{"formula": "AsC2GaV4", "sg": "P-6m2, no. 187", "xc": "r2SCAN", "electronic DOS in a window of about ±0.2 eV centered on the Fermi energy [states/eV per atom]": 0.531, "GH [GPa]": 127.5, "Young's modulus E in the Hill approximation [GPa]": 314.4, "C11 [GPa]": 338.0, "C12 [GPa]": 96.70, "C13 [GPa]": 143.9}